DFT results

1. Co1 Fe2 Mn2 (R3m, No. 160): SevenNet-l3i5 (machine-learned potential) arithmetic mean of the Voigt and Reuss shear moduli 102.4 GPa, Young's modulus E in the Hill approximation 276.1 GPa, elastic tensor component C11 462.3 GPa, elastic tensor component C12 216.8 GPa, elastic tensor component C13 202.3 GPa, elastic tensor component C33 568.0 GPa
2. Ca3 Mg1 S4 (Cmmm, No. 65): MACE-MPA-0 (machine-learned potential) arithmetic mean of the Voigt and Reuss shear moduli 39.22 GPa, Young's modulus E in the Hill approximation 96.47 GPa, Hill-averaged Poisson ratio 0.230, isotropic aggregate VP 6.590 km/s, aggregate shear-wave velocity VS 3.903 km/s, Debye characteristic temperature from elastic data 459.4 K
3. Cs1 N2 V1 (Fd-3m, No. 227): r²SCAN arithmetic mean of the Voigt and Reuss shear moduli 49.68 GPa, Young's modulus E in the Hill approximation 130.4 GPa, Hill-averaged Poisson ratio 0.312, isotropic aggregate VP 6.110 km/s, aggregate shear-wave velocity VS 3.194 km/s, Debye characteristic temperature from elastic data 405.4 K
4. Cu2 Ge1 Se3 Te1 Zn1 (Cm, No. 8): PET-MAD-S 1.6 (machine-learned potential) arithmetic mean of the Voigt and Reuss shear moduli 26.09 GPa, Young's modulus E in the Hill approximation 68.35 GPa, highest zone-center phonon frequency of the computed cell 241.9 1/cm, ΔH_mix relative to Cu2ZnGeTe4 (I-42m) and Cu2ZnGeSe4 (I-42m) 9.802 meV per atom, Hill-averaged Poisson ratio 0.310, isotropic aggregate VP 4.092 km/s
5. Cl2 F2 Fr2 Hg1 (I4/mmm, No. 139): PET-MAD-S 1.6 (machine-learned potential) arithmetic mean of the Voigt and Reuss shear moduli 17.70 GPa, Young's modulus E in the Hill approximation 44.44 GPa, elastic tensor component C11 41.09 GPa, elastic tensor component C12 27.04 GPa, elastic tensor component C13 17.28 GPa, elastic tensor component C33 69.79 GPa
6. Ba2LaAg6 (P6/mmm): MACE-MPA-0 (machine-learned potential) arithmetic mean of the Voigt and Reuss shear moduli 13.64 GPa, Young's modulus E in the Hill approximation 36.11 GPa, elastic tensor component C11 62.99 GPa, elastic tensor component C12 37.05 GPa, elastic tensor component C13 22.50 GPa, elastic tensor component C33 36.67 GPa
7. Br5 Cs2 Hf1 I1 (I4mm, No. 107): PET-OMat-S+D3(BJ) (machine-learned potential) arithmetic mean of the Voigt and Reuss shear moduli 6.08 GPa, Young's modulus E in the Hill approximation 15.61 GPa, elastic tensor component C11 21.00 GPa, elastic tensor component C12 5.69 GPa, elastic tensor component C13 9.54 GPa, elastic tensor component C33 16.93 GPa
8. Ca1 Cs2 S2 Se2 Zn2 (C2/m, No. 12): PBE0 arithmetic mean of the Voigt and Reuss shear moduli 16.70 GPa, Young's modulus E in the Hill approximation 41.31 GPa, highest zone-center phonon frequency of the computed cell 260.5 1/cm, Hill-averaged Poisson ratio 0.237, isotropic aggregate VP 3.373 km/s, aggregate shear-wave velocity VS 1.980 km/s
9. Al1 As2 B2 Sb1 (Cm, No. 8): PET-OMAD-S (machine-learned potential) (remark: doubtful: it relaxed to a cell whose proportions differ from the given one's by over 8%) arithmetic mean of the Voigt and Reuss shear moduli 56.47 GPa, Young's modulus E in the Hill approximation 141.2 GPa, Hill-averaged Poisson ratio 0.250, isotropic aggregate VP 5.810 km/s, aggregate shear-wave velocity VS 3.353 km/s, Debye characteristic temperature from elastic data 425.7 K
10. Ag12 Ba1 Sr2 (Fmmm, No. 69): MACE-MPA-0 (machine-learned potential) arithmetic mean of the Voigt and Reuss shear moduli 9.40 GPa, Young's modulus E in the Hill approximation 26.25 GPa, highest zone-center phonon frequency of the computed cell 161.3 1/cm, ΔH_mix relative to SrAg4 (I4/mmm) and BaAg4 (I4/mmm) 3.355 meV per atom, Hill-averaged Poisson ratio 0.397, isotropic aggregate VP 2.766 km/s
11. Mn1 Nb2 Ta2 (I4/mmm, No. 139): PET-OMat-S (machine-learned potential) arithmetic mean of the Voigt and Reuss shear moduli 49.03 GPa, Young's modulus E in the Hill approximation 135.9 GPa, elastic tensor component C11 303.0 GPa, elastic tensor component C12 149.3 GPa, elastic tensor component C13 148.7 GPa, elastic tensor component C33 283.9 GPa
12. Ge1 In1 La3 (Fmmm, No. 69): MACE-MPA-0 (machine-learned potential) arithmetic mean of the Voigt and Reuss shear moduli 25.23 GPa, Young's modulus E in the Hill approximation 64.36 GPa, Hill-averaged Poisson ratio 0.275, isotropic aggregate VP 3.476 km/s, aggregate shear-wave velocity VS 1.936 km/s, Debye characteristic temperature from elastic data 207.0 K